Simulation summary

We ran PBE on In<sub>2</sub>Tl<sub>2</sub>CdAs<sub>4</sub>Se (R3m, no. 160) and found that its E<sub>f</sub> is -0.2 eV per atom.
When a (0 1 0)-oriented surface of monoclinic hafnium oxide (P2<sub>1</sub>/c, no. 14) (film 7.7 angstroms in thickness) is calculated with PBEsol (remark: doubtful: it includes the strain energy of another functional's geometry), the surface energy σ is 2.8 J/m^2.
When a neutral missing Ge atom in rutile germanium dioxide (P4<sub>2</sub>/mnm, no. 136) (24-atom supercell) is calculated with WC, the net magnetic moment of the simulation cell (spin only) is 3.954 Bohr magnetons and the maximum local spin moment is 0.582 Bohr magnetons.
We ran PBE+D3(BJ) on an atomically thin sheet of 3R-molybdenum diselenide (R3m, no. 160) (2-layer) (remark: doubtful) and found that its IP is 5.1 eV.